Crystal & Case & Functional & Remark & Activation energy of non-dissociative desorption at 250 °C (Arrhenius) [eV] & log10 of the molecular desorption rate constant in s⁻¹ at 150 °C & log10 of the molecular desorption rate constant in s⁻¹ at 250 °C & log10 of the molecular desorption rate constant in s⁻¹ at 350 °C \\
\hline
amorphous SiO2 with 4.1 OH per nm² & tetrakis(tert-butoxo)hafnium adsorbed on a full inhibitor layer of trimethoxy(propyl)silane (bound by Si(nPr)(OMe)3 + H* → SiC5H13O2* + CH4O; 2.8 per nm²), less one molecule per cell,, 1.45 nm² cell & transition-state theory on optB88-vdW//r2SCAN+rVV10 & not checked against measurements; crowded by its periodic images; one patch of a glass that a learned potential made; the slab has a lower form; with estimated vibrations & 1.29 & 5.4 & 8.4 & 10.3 \\